Hg2OCl [C2/c] by r2SCAN -> formation energy from the elements -0.55 eV atom⁻¹
TiCuSn4 [P4/mcc] by r2SCAN -> formation energy from the elements 0.02 eV atom⁻¹
PdAu2Sn2Sb2 [C2/m] by r2SCAN -> formation energy from the elements -0.21 eV atom⁻¹
Ca2Al3Ge [R-3m] by r2SCAN -> formation energy from the elements -0.41 eV atom⁻¹
SnIrS [P2_1/c] by r2SCAN -> formation energy from the elements -0.41 eV atom⁻¹
CaFeIrP2 [I-4m2] by r2SCAN -> formation energy from the elements -0.81 eV atom⁻¹
Fr2EuCl4 [I4/mmm] by r2SCAN+rVV10 -> formation energy from the elements -2.50 eV atom⁻¹
TlCoFe2Cl8 [P-1] by r2SCAN+U+rVV10 -> formation energy from the elements -1.04 eV atom⁻¹
BaSrSi [F-43m] by r2SCAN -> formation energy from the elements -0.42 eV atom⁻¹
Pd2Pt7CuSb2 [Cmmm] by r2SCAN -> formation energy from the elements -0.19 eV atom⁻¹
Ag3GeSe2S2 [C2] by r2SCAN -> formation energy from the elements -0.21 eV atom⁻¹
LiEuTbS3 [C2/m] by r2SCAN -> formation energy from the elements -2.23 eV atom⁻¹
NaTiSn(PO4)3 [R3c] by r2SCAN -> formation energy from the elements -2.52 eV atom⁻¹
ThSc2 [R-3m] by r2SCAN -> formation energy from the elements 0.03 eV atom⁻¹
BaMg2Au4Zn [R-3m] by r2SCAN -> formation energy from the elements -0.55 eV atom⁻¹
NICl [P21/c] by r2SCAN+rVV10 -> formation energy from the elements -0.15 eV atom⁻¹